{"compound": "F-covered α-cristobalite SiO₂(101) (F coverage = 4.9 nm⁻²)", "system": "surface Si atom (bonded to 3 O, and to N of the adsorbate; 1.8 Å below the adsorbate-free surface's top heavy atom) beside reacted ZrCp(NMe2)3 (split into C9H17FN2Zr (with F from the slab, with no bond to the surface) and C2H6N (on Si)), coverage 0.61 × 10¹⁴ cm⁻²", "method": "r2SCAN on r2SCAN+rVV10 geometries", "remark": "other products may be lower", "initial-state Bader charge of Si (no core hole) [e]": 3.19, "QTAIM charge of Si in the presence of the core hole, including the hole's charge [e]": 3.38}
{"compound": "a-Ga₂O₃", "system": "O atom (bonded to 3 Ga; 3.40 Å from the defect) at an O vacancy holding one H (charge -1; as H on metal; the missing O was bonded to 3 Ga; nearest metals Ga at 1.9 Å, Ga at 1.9 Å, Ga at 2.0 Å, Ga at 2.6 Å and Ga at 3.2 Å)", "method": "r2SCAN", "remark": "such values missed their lab check; a learned potential made the glass; metals trap two of the electrons", "¹⁷O quadrupole coupling constant (C_Q) [MHz]": 4.98, "η_Q": 0.08}
{"compound": "α-Al2O3", "space_group": "R-3c", "system": "As on Al's site, net spin 1 μB at charge -1 and 0 μB at charge -2", "method": "DD-r2SCAN", "remark": "such values missed their lab check", "full width at half maximum of the emission band at 0 K for electron capture at charge -1 [eV]": 0.65, "luminescence band width at 0 K for capture of a hole by the defect with charge -2 [eV]": 0.69}
{"compound": "bare GaN(10-10)", "system": "reacted Si2Cl6 (split into Cl4Si2 (on Ga and N) and 2 × Cl (on Ga)), coverage 1.01 per nm²", "method": "r2SCAN on r2SCAN+rVV10 geometries", "remark": "other products may be lower", "ΔVL on adsorption with respect to the adsorbate-free substrate [eV]": 0.26}
{"compound": "AlAs (F-43m) with 6.25% of the Al atoms replaced by Ge (1.4×10²¹ cm⁻³)", "system": "neutral dopants in a periodic supercell, undoped r2SCAN lattice parameters, without SOC", "method": "LAK on r2SCAN geometries", "remark": "not checked against measurements", "magnetic moment per dopant atom [μB]": 0.96, "local spin moment m_Ge [μB]": 0.17, "magnetic moment on the neighbours of Ge [μB]": 0.25}
{"compound": "Ge(111), with one H on each top Ge atom, after adsorbing 3.2 HCl per nm²", "system": "1.25 nm² cell", "method": "rev-vdW-DF2//r2SCAN+rVV10", "remark": "a rebuilt layer, which a real surface needn't reach; r2SCAN+rVV10 missed its lab check on level shifts", "vacuum level offset between the modified and unmodified surfaces (modified minus unmodified), referenced to the bulk-like region of the slab [eV]": 0.49}
{"compound": "gaseous MoHCl2", "system": "name: dichlorohydridomolybdenum", "method": "binary-encounter-Bethe (BEB) theory on G0W0 levels//ωB97X-D3(BJ)", "remark": "not checked against measurements", "electron-impact total ionization cross section (TICS) at 10 eV [Å²]": 0.0891, "electron-impact total ionization cross section (TICS) at 12 eV [Å²]": 0.459, "electron-impact total ionization cross section (TICS) at 15 eV [Å²]": 2.36, "electron-impact total ionization cross section (TICS) at 20 eV [Å²]": 5.60, "electron-impact total ionization cross section (TICS) at 30 eV [Å²]": 9.52, "electron-impact total ionization cross section (TICS) at 50 eV [Å²]": 12.3}
{"compound": "amorphous In-Ga-Zn oxide (In:Ga:Zn = 5:1:3)", "system": "In atom (bonded to 6 O; 3.27 Å from the defect) at interstitial H (charge -1; as H on metal; nearest metals Zn at 1.7 Å, In at 1.9 Å, In at 2.7 Å, In at 3.3 Å and Ga at 3.3 Å)", "method": "r2SCAN", "remark": "such values missed their lab check, which had only other elements; a learned potential made the glass; usually not the lowest form at this charge", "¹¹⁵In NQCC (C_Q) [MHz]": -228, "η_Q": 0.44}